{"compound": "tetragonal BaO2", "space_group": "I4/mmm", "system": "(001) surface, 6.9 Å film", "method": "HSE06@PBE", "electron affinity (EA) [eV]": 1.49}
{"compound": "A-type Y2O3", "space_group": "P-3m1", "system": "(0001) surface, 11.8 Å film", "method": "DFT (LDA)", "electron affinity (EA) [eV]": 2.48, "lab value": "Y2O3 (Ia-3): electron affinity = 1.84 eV"}
{"compound": "Al₄Te₂SeS", "system": "2D sheet", "method": "DFT (LDA)", "remark": "doubtful", "electron affinity (EA) [eV]": 3.79}
{"compound": "zinc-blende GaSb", "space_group": "F-43m", "system": "(110) surface, 13.0 Å film", "method": "PBE+D3(BJ)", "electron affinity (EA) [eV]": 4.03, "lab value": "electron affinity = 4.06 eV (single crystal, (110) face, photoelectric threshold minus gap)"}
{"compound": "polar orthorhombic ZrO₂", "system": "(010) facet, 5.1 Å film", "method": "DFT-PBE", "electron affinity (EA) [eV]": 3.94, "lab value": "ZrO2 (phase not stated): electron affinity = 2.07 eV"}
{"compound": "monoclinic ordered InSe₀.₅S₀.₅", "space_group": "Cm, monoclinic", "system": "2D sheet, 1 layer", "method": "r2SCAN+D3(BJ)-ATM", "remark": "doubtful", "electron affinity (EA) [eV]": 4.37}
{"compound": "monoclinic Hf₃S₅Se", "space_group": "Cm, monoclinic", "system": "2D sheet, 2 layers", "method": "HSE06@PBE", "electron affinity (EA) [eV]": 4.81}
{"compound": "trigonal In₃PAs₂", "space_group": "P3m1, trigonal", "system": "(112̄0) facet, 4.3 Å film", "method": "DFT-PBE", "electron affinity (EA) [eV]": 3.46}
{"compound": "wurtzite BeO", "space_group": "P6₃mc, hexagonal", "system": "(101̄0) facet, 7.0 Å film", "method": "DFT-PBEsol", "electron affinity (EA) [eV]": 1.44, "lab value": "BeO (P63mc): electron affinity = 1.5 eV"}
{"compound": "Ga3Al2Sb5", "space_group": "R3m", "system": "(11-20) surface, 6.6 Å film", "method": "DFT-PBE", "electron affinity (EA) [eV]": 4.61}
{"compound": "brookite TiO₂", "space_group": "Pbca, orthorhombic", "system": "(010) facet, 4.6 Å film", "method": "DFT-PBEsol", "electron affinity (EA) [eV]": 4.83, "lab value": "TiO2 (rutile, P42/mnm): electron affinity = 4 eV"}
{"compound": "In₂NP", "system": "(100) slab, about 8 Å thick (on the ordered crystal's own axes), with Sb for the outermost P", "method": "r2SCAN+D4", "electron affinity (EA) [eV]": 3.99}
{"compound": "ferroelectric LiNbO3", "space_group": "R3c", "system": "(11-20) surface, 5.2 Å film", "method": "HSE06@PBE", "electron affinity (EA) [eV]": 2.71, "lab value": "LiNbO3 (R3c): electron affinity = 1.5 eV"}
{"compound": "hexagonal BP", "space_group": "P6̄m2, hexagonal", "system": "2D sheet, 4 layers", "method": "rev-vdW-DF2", "remark": "doubtful", "electron affinity (EA) [eV]": 4.66}
{"compound": "CdTe", "system": "(110) slab, about 14 Å thick, with Se for the outermost Te", "method": "RPBE", "electron affinity (EA) [eV]": 4.09}
{"compound": "rhombohedral BiSbSTe₂", "space_group": "R3m, rhombohedral", "system": "2D sheet, 2 layers", "method": "PBE+D3(BJ)", "remark": "doubtful", "electron affinity (EA) [eV]": 5.45}
{"compound": "GeAsSe", "system": "2D sheet", "method": "DFT (r2SCAN)", "electron affinity (EA) [eV]": 3.69}
{"compound": "CaMgH4", "space_group": "P21/m", "system": "(100) surface, 11.5 Å film", "method": "DFT-PBEsol", "electron affinity (EA) [eV]": 3.29}
{"compound": "rhombohedral Y₂Se₃", "space_group": "R3̄m, rhombohedral", "system": "2D sheet, 2 layers", "method": "DFT (r2SCAN)", "electron affinity (EA) [eV]": 4.72}
{"compound": "rhombohedral InBAs₂", "space_group": "R3m, rhombohedral", "system": "(112̄0) facet, 3.8 Å film", "method": "DFT (LDA)", "electron affinity (EA) [eV]": 4.24}
{"compound": "TaIrTe4", "system": "sheet", "method": "LAK", "electron affinity (EA) [eV]": 4.37}
{"compound": "orthorhombic Sb₂Se₃", "space_group": "Pnma, orthorhombic", "system": "2D sheet, 3 layers", "method": "r2SCAN+rVV10", "electron affinity (EA) [eV]": 4.21, "lab value": "Sb2Se3 (Pnma): electron affinity = 4.15 eV"}
{"compound": "BiSb₅Se₉", "system": "2D sheet", "method": "PBE+D3(BJ)", "electron affinity (EA) [eV]": 4.82}
{"compound": "rhombohedral PbSnSeTe", "space_group": "R3m, rhombohedral", "system": "(112̄0) facet, 8.9 Å film", "method": "DFT-PBE", "electron affinity (EA) [eV]": 3.80}